We ran WC on O₅Ta₂(010) surface (space group Cmmm) (13.0 Å thick layer) (remark: doubtful: it includes the strain energy of another functional's geometry) and found that its surface energy is 0.8 J/m². When Cd₃Nb(111) surface (space group Pm3̄m) (4.9 Å thick layer) is calculated with PBEsol, the surface energy is 1.3 J/m². We ran PBE on InN₃ScY(110) surface (space group I4mm) (4.7 Å thick layer) and found that its surface energy is 0.8 J/m². When C₂Pa(001) surface (space group I4/mmm) (12.2 Å thick layer) is calculated with r2SCAN+SOC (remark: doubtful: it includes the strain energy of another functional's geometry), the surface energy is 1.7 J/m². When N₅Sc₄Y(100) surface (space group C2/m) (4.7 Å thick layer) is calculated with MACE-MPA-0 (machine-learned potential), the surface energy is 2.6 J/m². We ran SevenNet-l3i5 (machine-learned potential) on Al₆LaY(112̄0) surface (space group P6̄m2) (6.4 Å thick layer) and found that its surface energy is 0.9 J/m². We ran r2SCAN on CuY(110) surface (space group Pm3̄m) (14.5 Å thick layer) and found that its surface energy is 1.2 J/m². When FeMn(101) surface (space group P4/mmm) (4.0 Å thick layer) is calculated with PBEsol (remark: doubtful), the surface energy is 2.8 J/m². Experimentally, Pd (fcc, Fm-3m) has a mean surface energy of 2.1 J/m². We ran WC on the (111) surface of Pd (space group Fm-3m) (9.0 Å film) (remark: doubtful: it includes the strain energy of another functional's geometry) and found that its surface energy is 1.6 J/m². When Ir₃V(100) surface (space group I4/mmm) (9.5 Å thick layer) is calculated with r2SCAN (remark: doubtful: it includes the strain energy of another functional's geometry), the surface energy is 3.3 J/m². When MnNb(101̄0) surface (space group R3̄m) (5.2 Å thick layer) is calculated with LDA (remark: doubtful: it includes the strain energy of another functional's geometry), the surface energy is 2.1 J/m². When the (0001) surface of geikielite (MgTiO3) (space group R-3) (14.0 Å film) is calculated with PBE, the surface energy is 1.8 J/m². We ran PBEsol+D3 on Al₂BInP₄(112̄0) surface (space group P3m1) (7.5 Å thick layer) (remark: doubtful: it includes the strain energy of another functional's geometry) and found that its surface energy is 0.6 J/m². When the (11-20) surface of BiPd (space group P63/mmc) (13.0 Å film) is calculated with PET-OMAD-S (machine-learned potential), the surface energy is 0.8 J/m². When L1₁-ordered CuPt(101̄0) surface (5.5 Å thick layer) is calculated with PBE, the surface energy is 1.8 J/m². We ran PBE+D3(BJ) on Ag₂CuIn(100) surface (space group I4̄m2) (8.1 Å thick layer) (remark: doubtful: it includes the strain energy of another functional's geometry) and found that its surface energy is 1.3 J/m². We ran LDA on baddeleyite-type HfO₂(010) surface (10.4 Å thick layer) and found that its surface energy is 3.1 J/m². When ordered Hf₀.₅Ti₀.₅O₂(001) surface (space group P2/c) (10.2 Å thick layer) is calculated with RPBE (remark: doubtful: it includes the strain energy of another functional's geometry), the surface energy is 0.9 J/m². We ran PBE on PdPtSi₄(112̄0) surface (space group R3̄m) (4.4 Å thick layer) and found that its surface energy is 0.9 J/m². When In (phase not stated) is measured, the mean surface energy is 0.674 J/m² (high temperature, printed temperature unit doubtful). When In(001) surface (space group Cmce) (7.6 Å thick layer) is calculated with LDA (remark: doubtful: it includes the strain energy of another functional's geometry), the surface energy is 0.4 J/m². We ran PW91 on the (0001) surface of hexagonal WSi2 (space group P6222) (6.6 Å film) (remark: doubtful: it includes the strain energy of another functional's geometry) and found that its surface energy is 1.9 J/m². When PbSSeSn(112̄0) surface (space group P3m1) (4.1 Å thick layer) is calculated with PET-OMAD-S (machine-learned potential), the surface energy is 0.2 J/m². When 2H-AlCuO₂(112̄0) surface (5.7 Å thick layer) is calculated with PBEsol, the surface energy is 1.4 J/m². When ordered CdS₀.₂Te₀.₈(112̄0) surface (space group R3m) (6.9 Å thick layer) is calculated with PET-OMat-S (machine-learned potential), the surface energy is 0.2 J/m². When C₂Ca(001) surface (space group I4/mmm) (9.5 Å thick layer) is calculated with PBEsol, the surface energy is 0.7 J/m². When fluorite-type Al₂Cu(110) surface (6.1 Å thick layer) is calculated with PBE+D3 (remark: doubtful: it includes the strain energy of another functional's geometry), the surface energy is 1.6 J/m². We ran MACE-MPA-0 (machine-learned potential) on the (010) surface of TiNbMo2 (space group Imm2) (8.9 Å film) and found that its surface energy is 2.4 J/m². We ran PBEsol on AsEuPZn₂(112̄0) surface (space group P3m1) (8.2 Å thick layer) and found that its surface energy is 0.8 J/m². When CNb (Fm-3m) is measured, the mean surface energy is 2.35 J/m². We ran PBEsol on cubic CNb(001) surface (8.9 Å thick layer) and found that its surface energy is 1.7 J/m². When HILi₂O(001) surface (space group Pnma) (6.6 Å thick layer) is calculated with SevenNet-l3i5 (machine-learned potential), the surface energy is 0.2 J/m². We ran PBE on Al₃Cu₂(0001) surface (space group P3̄m1) (20.2 Å thick layer) and found that its surface energy is 1.1 J/m². We ran LDA on the (100) surface of TiCoNiSi2 (space group I-4m2) (3.6 Å film) (remark: doubtful: it includes the strain energy of another functional's geometry) and found that its surface energy is 2.5 J/m².